DFT results

At the optB88-vdW//rev-vdW-DF2 level, the reaction Mo((CH3)3CN)2Cl2* + Si* → Mo((CH3)3CN)2Cl* + SiCl* on Mo(110) (remark: the same calculation in rev-vdW-DF2 missed its lab check) shows an E_TS − E_IS, with the reactants adsorbed separately as the initial state of 1.19 eV.